Calculated properties

compound & symmetry & functional & result \\
\hline
Rb3CeAc2O6 & #12 & r2SCAN+U & electron density of states mass 0.67 m_e; effective density of conduction states at 300 K 1.4e+19 per cm³; distance to the next conduction band of its spin 0.72 eV; distance to the conduction bottom of the other spin 0.02 eV; hole density of states mass 19 m_e; effective density of valence states at 300 K 2e+21 per cm³ \\
Li2Ge4O9 & #29 & r2SCAN & electron density of states mass 0.43 m_e; effective density of conduction states at 300 K 7e+18 per cm³; distance to the next conduction band 0.57 eV; hole mass 3.3 m_e; hole density of states mass 3.8 m_e; effective density of valence states at 300 K 1.9e+20 per cm³ \\
Hg2MnTe3 & #156 & r2SCAN+rVV10 & electron density of states mass 0.049 m_e; effective density of conduction states at 300 K 2.7e+17 per cm³; distance to the next conduction band of its spin 0.96 eV; hole mass 0.52 m_e; hole density of states mass 0.86 m_e; effective density of valence states at 300 K 2e+19 per cm³ \\
Fr2KDyCl6 & #225 & r2SCAN+rVV10 & electron density of states mass 0.40 m_e; effective density of conduction states at 300 K 6.3e+18 per cm³; distance to the next conduction band 0.08 eV; hole mass 3.2 m_e; hole density of states mass 11 m_e; effective density of valence states at 300 K 9.4e+20 per cm³ \\
Rb2KYCl6 & P21/c & r2SCAN+rVV10 & electron density of states mass 5.6 m_e; effective density of conduction states at 300 K 3.3e+20 per cm³; distance to the next conduction band 0.00 eV; hole mass 21 m_e; hole density of states mass 20 m_e; effective density of valence states at 300 K 2.2e+21 per cm³ \\
NaEu(SeO4)2 & #2 & r2SCAN & electron density of states mass 13 m_e; effective density of conduction states at 300 K 1.2e+21 per cm³; distance to the next conduction band of its spin 0.00 eV; distance to the conduction bottom of the other spin 3.93 eV; hole mass 11 m_e; hole density of states mass 9.8 m_e \\
C7H15F6N2O2P & #4 & r2SCAN+rVV10 & electron density of states mass 7.7 m_e; effective density of conduction states at 300 K 5.4e+20 per cm³; distance to the next conduction band 0.00 eV; hole mass 3.0 m_e; hole density of states mass 4.0 m_e; effective density of valence states at 300 K 2e+20 per cm³ \\
SrCo(SeO4)2 & R-3 & r2SCAN+U & electron density of states mass 0.33 m_e; effective density of conduction states at 300 K 4.7e+18 per cm³; distance to the next conduction band of its spin 0.52 eV; distance to the conduction bottom of the other spin 0.08 eV; hole mass 5.6 m_e; hole density of states mass 9.2 m_e \\